Computed values

Cd4HgSe5TeZn in Cm | HSE06 | calculated band gap: 1.0 eV